DFT results

Crystal, Space group, Case, Theory, Remark, Result
amorphous In-Ga-Zn-O (In:Ga:Zn = 3:1:2), -, "24 Zn atoms, defect-free, melt-quenched sample 5", HSE06 on r2SCAN geometries, such values missed their lab check; a learned potential made the glass, mean absolute ⁶⁷Zn quadrupolar coupling constant C_Q over all sites 20.0 MHz; ⟨abs(C_Q)⟩ of ⁶⁷Zn over the 20 sites with 4 Zn–O bonds each 21.5 MHz; ⟨abs(C_Q)⟩ of ⁶⁷Zn over the 3 sites with 5 Zn–O bonds each 11.7 MHz
C6* (chain) → CCCC* + C2* on Al-terminated RuAl(100), -, chain-C6: a chain of bare carbon atoms, RPBE//rev-vdW-DF2, not checked against measurements, reaction energy with each species adsorbed separately 0.61 eV
the reaction cyclo[CH2CH2CH2CH2CHCH]* → cyclo[CH2CH2CH2CHCHCH]* + H* on Ru/Si-terminated CsCl-type RuSi(110), -, -, harmonic transition-state theory on RPBE//rev-vdW-DF2, -, "log10(k_rev/s⁻¹) at 300 °C, per site at unit coverages 8.3; log₁₀ of the surface reaction probability per collision from the gas phase at 300 °C -15.9"
gaseous (tert-butylimido)tris(ethylmethylamido)tantalum (Ta(NtBu)(NEtMe)3), -, "C atom (bonded to 3 H and C; C-C 1.53 Å; one of 3 alike), free molecule", r2SCAN on r2SCAN+rVV10 geometries, -, C Bader charge (ground state) -0.04 e; Bader charge of C with the core hole (hole charge included) -1.05 e
the reaction CH3CH2CH2CH3* → CH3CH2CH2CH2* + H* on Ni(111), -, -, harmonic transition-state theory on RPBE//rev-vdW-DF2, -, "log10(k_rev/s⁻¹) at 300 °C, per site at unit coverages 9.6; log₁₀ of the surface reaction probability per collision from the gas phase at 300 °C -14.5"
amorphous Si3N4 with 4.3 NH2 and 4.3 NH per nm², -, "reaction N-H* + Hf(NMe2)4 → N-Hf(NMe2)3* + HNMe2 (Hf(NMe2)4 = tetrakis(dimethylamido)hafnium) at a full inhibitor layer of butanal (bound by butanal → C4H8O*; 0.9 per nm²), 1.16 nm² cell, gas at 10 Pa", transition-state theory on HSE06-D3(BJ)//r2SCAN+rVV10, not checked against measurements; its edge-sharing tetrahedra may be unusually reactive; one patch of a glass that a learned potential made; the slab has a lower form; with estimated vibrations, "log10 of the site-normalized net reaction rate in s⁻¹ at 150 °C, with competing channels neglected 3.2; log10 of the site-normalized net reaction rate in s⁻¹ at 250 °C, with competing channels neglected 1.2; log10 of the site-normalized net reaction rate in s⁻¹ at 350 °C, with competing channels neglected -0.2"
gaseous AlH(OEt), -, name: ethoxohydridoaluminium, binary-encounter-Bethe (BEB) theory on Hartree-Fock orbitals with an ωB97M-V threshold, not checked against measurements, "electron-impact ionization rate constant (Maxwellian EEDF, T_e = 2 eV) 5.7e-16 m³/s; electron-impact ionization rate constant (Maxwellian EEDF, T_e = 3 eV) 3.2e-15 m³/s; electron-impact ionization rate constant (Maxwellian EEDF, T_e = 5 eV) 1.7e-14 m³/s; electron-impact ionization rate constant (Maxwellian EEDF, T_e = 10 eV) 7.7e-14 m³/s"
gaseous MoOClBr, -, name: bromochlorooxomolybdenum, ωB97M-V//ωB97X-D3(BJ), -, spin multiplicity of the ground state 3
decomposition of surface-bound CCHCHCHCHC to 2 surface-bound CHCHC fragments on the Ir(111) facet, -, -, harmonic transition-state theory on rev-vdW-DF2, this method missed its lab check on barriers, "200 °C forward rate constant, log10(k/s⁻¹) -2.9; 300 °C forward rate constant, log10(k/s⁻¹) 0.0; 400 °C forward rate constant, log10(k/s⁻¹) 2.1; log10(k_rev/s⁻¹) at 300 °C, per site at unit coverages 3.5"
amorphous In-Ga-Zn-O (In:Ga:Zn = 1:3:6), -, "In atom (neighbours O at 2.09, 2.12, 2.16, 2.24 and 2.27 Å; nearest metal Ga at 2.87 Å; 3.78 Å from the defect) at an O vacancy (charge +1; the missing O was bonded to 2 Ga and 1 Zn; nearest metals Ga at 1.7 Å, Ga at 1.7 Å, Zn at 2.0 Å, Zn at 3.1 Å and Zn at 3.5 Å)", LAK on r2SCAN geometries, not checked against measurements; a learned potential made the glass; the isotropic part lacks core polarization; this form is never the stable one in HSE06, isotropic part of the ¹¹⁵In hyperfine tensor 109 MHz; ¹¹⁵In hyperfine coupling tensor principal component (smallest in magnitude) 106 MHz; ¹¹⁵In hyperfine coupling tensor principal component (intermediate in magnitude) 107 MHz; ¹¹⁵In hyperfine coupling tensor principal component (largest in magnitude) 115 MHz
the reaction Rh(cyclo[CCHCHCHCH])(CH2CHCHCH2)* → Rh(CH2CHCHCH2)* + cyclo[CCHCHCHCH]* on Rh(211), -, -, optB88-vdW//rev-vdW-DF2, "the same calculation in rev-vdW-DF2 missed its lab check; no saddle, and the path may rise further", E_max(proposed path) − E(adsorbed reactant) 0.52 eV
non-crystalline Ga-Zn oxide of metal composition Ga:Zn = 5:1, -, "O atom (bonded to 3 Ga; 3.12 Å from the defect) at an O vacancy holding two H (charge 0; as two H on metals; the missing O was bonded to 3 Ga; nearest metals Ga at 1.6 Å, Ga at 2.0 Å, Ga at 2.1 Å, Ga at 3.5 Å and Ga at 3.5 Å)", DFT (r2SCAN), not checked against measurements; a learned potential made the glass; with the core hole its sign may differ, "initial-state ΔBE(O 1s) vs. the O mean in the defect-free film 0.24 eV; ΔE_B(O 1s, initial state) with respect to the same site in the defect-free cell -0.25 eV"
bare W(110) versus amorphous Si3N4 with 4.3 F and 4.3 NH per nm², -, "initial uptake of tetrakis(dimethylamido)hafnium after the inhibitor (dimethylamino)trimethylsilane (100 Pa; a full layer wherever it stays), precursor partial pressure 10 Pa", transition-state theory on r2SCAN+rVV10 (no better than guessing on published processes), "this method missed its lab check on sticking probabilities; first steps on ideal surfaces, not a film's selectivity; one patch of a glass that a learned potential made; the slab has a lower form; this approach missed its lab check on selectivity; uptake on W(110) may be too high", log10 of the uptake rate on W(110) over that on fluorinated Si3N4 (150 °C) -10.9; log10 of the uptake rate on W(110) over that on fluorinated Si3N4 (250 °C) -9.0; log10 of the uptake rate on W(110) over that on fluorinated Si3N4 (350 °C) -7.7
a-Al2O3 (7.2 OH/nm²), -, "reaction O-H* + MoCl5 → O-MoCl4* + HCl at a full inhibitor layer of methanethiol (bound by MeSH + OH* → CH3S* + H2O; 4.5 per nm²), less one molecule per cell,, 1.11 nm² surface unit cell, gas-phase pressure of 10 Pa", transition-state theory on r2SCAN+rVV10, not checked against measurements; an unconfirmed saddle; one patch of a glass that a learned potential made; the slab has a lower form; with estimated vibrations, "log10 of the site-normalized net reaction rate in s⁻¹ at 250 °C, with competing channels neglected -7.0; log10 of the site-normalized net reaction rate in s⁻¹ at 400 °C, with competing channels neglected -5.7; log10 of the site-normalized net reaction rate in s⁻¹ at 550 °C, with competing channels neglected -5.1"
HF attack on a Si(CH3)2(NH2)-NHSiH3 cluster representing SiCN with Si–N bond rupture in aqueous medium, -, "extra explicit waters: 3, etchant: 1 M, mechanism: associative", LC-ωPBE-D3(BJ)/SMD//B3LYP-D4, this method missed its lab check, "Gibbs free energy of association of the separated reactants into the reactant complex at 25 °C -13.0 kJ/mol; free energy of the Si–F bond-forming transition state TS1 relative to the isolated reactants at 25 °C 6.3 kJ/mol; G_rel of the 1st intermediate (adduct, T = 25 °C, referenced to separated reactants) -24.9 kJ/mol; ΔG of the second intermediate vs. separated reactants (adduct, 25 °C) 25.8 kJ/mol; relative Gibbs energy of TS3 (Si-N scission and H transfer, 25 °C, separated reactants = 0) 31.6 kJ/mol; Gibbs free energy change from the separated reactants to the product complex at 25 °C -56.3 kJ/mol"
gas-phase ion-pair formation e⁻ + dmap → (CH3)2NCH2C(O)CH3⁺ + H⁻ + e⁻, -, parent molecule: 1-dimethylamino-2-propoxyl radical, CCSD(T)//ωB97X-D3(BJ), not checked against measurements, thermochemical threshold at 0 K 7.56 eV
"fluorinated monoclinic HfO2(-111), with 18.3 F per nm²", -, "surface O atom (bonded to 3 Hf; 4.7 Å below the adsorbate-free surface's top heavy atom; one of 3 alike) beside intact adsorbed SiMe3Cl, coverage 0.76 per nm²", r2SCAN on r2SCAN+rVV10 geometries, "the surface is metastable, as it has a lower form; a bond of the surface opens", O Bader charge (ground state) -1.27 e; Bader charge of O with the core hole (hole charge included) -0.77 e; full span of initial-state O 1s XPS shifts within the set of like atoms (highest − lowest) 0.33 eV
added Bi atom in a-SiCN:H (H content 39 at.%), -, "charge state +3, E_F at midgap, averaged over the lowest-energy site of each cell", r2SCAN+rVV10 on r2SCAN geometries, not checked against measurements; the glass is a bond-switching model; the glass settled further in some cells, solution energy with respect to elemental bulk Bi 6.69 eV; dissolution energy with respect to a free Bi atom 4.14 eV
an extra O atom in amorphous Ru70Ta30, -, "mean over cells, without zero-point energy", DFT (r2SCAN), "not checked against measurements; a most stable site has a host atom moved to another place, and a lower one may have been missed; a learned potential made the glass", energy of solution per solute atom at the most favorable site with respect to gas-phase triplet O2 -2.75 eV
"initially bare Mo(100), after adsorbing 10.1 S per nm²", -, "removal of one surface atom as Mo(g), 0.79 nm² cell", RPBE//r2SCAN+rVV10, not checked against measurements; an upper bound; r2SCAN+rVV10's magnetism here may be an artefact, "removal energy of the most easily removed site found, with surface species providing any ligands 6.21 eV"
the reaction SiClF2* → SiClF* + F* on Ni-terminated δ-Ni2Si(100) (axes b < a < c), -, -, rev-vdW-DF2, not checked against measurements, reaction energy with each species adsorbed separately 0.71 eV
tungstenite (WS2), "P63/mmc, #194", substitutional Hf impurity at the W site (Hf_W), r2SCAN+rVV10 with HSE06 band edges, -, "zero-phonon line for hole capture in charge state -2 0.82 eV; lattice reorganization energy λ (h⁺ capture, initial q = -2) 0.01 eV; spectral width of the emission at T = 300 K (h⁺ capture, initial q = -2) 0.05 eV"
polar orthorhombic (Pca21) ZrO2 with Zn on 3.12% of the cation sites and compensating vacancies on 1.56% of the O sites, -, "(001) film at 0% biaxial strain, one quasi-random Zr31ZnO63 cell, single domain, axis 1 the long one and 3 along the polarization as counted from fluorite", DFT-PBEsol, not checked against measurements, piezoelectric coefficient e33 -1.42 C m⁻²; piezoelectric coefficient e31 -1.51 C m⁻²; piezoelectric coefficient e32 -1.81 C m⁻²; piezoelectric coefficient e15 -0.22 C m⁻²; piezoelectric coefficient e24 0.73 C m⁻²
nickel carbide Ni3C, "R-3c, #167", -, rev-vdW-DF2, -, closest C-Ni contact 1.878 Å; nearest-neighbor Ni-Ni distance 2.593 Å